{"formula": "Br6NiV", "sg": "P-31m", "xc": "r²SCAN+U+rVV10", "shortest V–Br distance [angstrom]": 2.48, "shortest Ni–Br distance [angstrom]": 2.53}
{"formula": "CuIrPt6", "sg": "I4/mmm", "xc": "r2SCAN", "shortest Ir–Pt distance [angstrom]": 2.69, "shortest Pt–Cu distance [angstrom]": 2.69, "nearest-neighbour Pt–Pt distance [angstrom]": 2.73}
{"formula": "B6Mo5", "sg": "Cmmm", "xc": "r2SCAN", "nearest-neighbour B–B distance [angstrom]": 1.80, "shortest Mo–B distance [angstrom]": 2.29}
{"formula": "Cu2Si2Sr3", "sg": "C2/m", "xc": "r2SCAN", "shortest Cu–Si distance [angstrom]": 2.41, "shortest Sr–Cu distance [angstrom]": 3.06}
{"formula": "P3Ru4Sr", "sg": "P4/mmm", "xc": "r2SCAN", "shortest Ru–P distance [angstrom]": 2.28, "shortest Sr–P distance [angstrom]": 3.29}
{"formula": "Co5CrMn6", "sg": "Cmmm", "xc": "r2SCAN", "shortest Mn–Co distance [angstrom]": 2.45, "shortest Cr–Mn distance [angstrom]": 2.51}
{"formula": "CuMg30MnO32", "sg": "P4/mmm", "xc": "r²SCAN+U", "shortest Cu–O distance [angstrom]": 2.04, "shortest Mg–O distance [angstrom]": 2.05, "shortest Mn–O distance [angstrom]": 2.14}
{"formula": "As3La2NiPt4", "sg": "P-4m2", "xc": "r2SCAN", "shortest Pt–As distance [angstrom]": 2.47, "shortest Ni–Pt distance [angstrom]": 2.48, "shortest La–Ni distance [angstrom]": 3.29}
{"formula": "Al2Cu2Hf2NiRh", "sg": "P-4m2", "xc": "r2SCAN", "shortest Hf–Cu distance [angstrom]": 2.64, "shortest Hf–Ni distance [angstrom]": 2.64, "shortest Cu–Al distance [angstrom]": 2.66, "shortest Ni–Al distance [angstrom]": 2.66, "shortest Rh–Al distance [angstrom]": 2.68}
{"formula": "F6RaTi", "sg": "R-3m", "xc": "r2SCAN", "shortest Ti–F distance [angstrom]": 1.87, "shortest Ra–F distance [angstrom]": 2.86}
{"formula": "Al5Ir2", "sg": "Cccm", "xc": "r2SCAN", "shortest Ir–Al distance [angstrom]": 2.52}
{"formula": "Br2PdS6", "sg": "P-1", "xc": "r²SCAN+rVV10", "nearest-neighbour S–S distance [angstrom]": 2.05, "shortest Pd–S distance [angstrom]": 2.30, "shortest Pd–Br distance [angstrom]": 2.46}
{"formula": "C4H10N8NiS2", "sg": "C2/c", "xc": "r²SCAN+rVV10", "shortest N–H distance [angstrom]": 1.01, "shortest C–N distance [angstrom]": 1.30, "shortest C–S distance [angstrom]": 1.72, "shortest Ni–N distance [angstrom]": 1.84}
{"formula": "GeLi5P3", "sg": "P2_1/c", "xc": "r2SCAN", "shortest Ge–P distance [angstrom]": 2.30, "shortest Li–P distance [angstrom]": 2.48}
{"formula": "BCs2GaSe4", "sg": "C2", "xc": "r²SCAN+rVV10", "shortest B–Se distance [angstrom]": 2.10, "shortest Ga–Se distance [angstrom]": 2.39, "shortest Cs–Se distance [angstrom]": 3.59}
{"formula": "CdCl2O2PbSr", "sg": "Cm", "xc": "r2SCAN", "shortest Cd–O distance [angstrom]": 2.07, "shortest Pb–O distance [angstrom]": 2.27, "shortest Sr–O distance [angstrom]": 2.43, "shortest Cd–Cl distance [angstrom]": 2.81}
{"formula": "FeRh3Zr8", "sg": "C222", "xc": "r2SCAN", "shortest Fe–Rh distance [angstrom]": 2.77, "nearest-neighbour Rh–Rh distance [angstrom]": 2.77, "shortest Zr–Rh distance [angstrom]": 2.79, "shortest Zr–Fe distance [angstrom]": 2.80}
{"formula": "Ba4IrSe", "sg": "C2/m", "xc": "r²SCAN+rVV10", "shortest Ba–Ir distance [angstrom]": 2.98, "shortest Ba–Se distance [angstrom]": 3.23}
{"formula": "ClFN2Sr4", "sg": "R-3m", "xc": "r2SCAN", "shortest Sr–N distance [angstrom]": 2.59, "shortest Sr–F distance [angstrom]": 2.77, "shortest Sr–Cl distance [angstrom]": 3.12}
{"formula": "Sn13Sr3", "sg": "Amm2", "xc": "r2SCAN", "nearest-neighbour Sn–Sn distance [angstrom]": 2.98, "shortest Sr–Sn distance [angstrom]": 3.46}
{"formula": "Au6Mg5Ni", "sg": "Immm", "xc": "r2SCAN", "shortest Ni–Au distance [angstrom]": 2.69, "shortest Mg–Au distance [angstrom]": 2.76}
{"formula": "Cu3DyGa2", "sg": "P6/mmm", "xc": "r2SCAN", "shortest Cu–Ga distance [angstrom]": 2.48, "shortest Dy–Ga distance [angstrom]": 3.03}
{"formula": "In2PaSe4Tl", "sg": "P2/m", "xc": "r²SCAN+rVV10", "shortest Pa–Se distance [angstrom]": 2.82, "shortest In–Se distance [angstrom]": 2.93, "shortest Tl–Se distance [angstrom]": 3.22}
{"formula": "Pd2ScZr", "sg": "Cmcm", "xc": "r2SCAN", "shortest Zr–Pd distance [angstrom]": 2.70, "shortest Sc–Pd distance [angstrom]": 2.74}